inward H diffusion at Mo(111), H at 1.9 at./nm², from its strongest binding site on the surface to its strongest within 2.15 Å below it, uncorrected for tunneling by RPBE + harmonic transition-state theory on rescaled rev-vdW-DF2 geometries and vibrations (remark: the same calculation in rev-vdW-DF2 missed its lab check; run without spin, though it may be magnetic) => log10 of the rate constant in s⁻¹ (200 °C) -3.4, log10 of the rate constant in s⁻¹ (300 °C) -0.6, log10 of the rate constant in s⁻¹ (400 °C) 1.4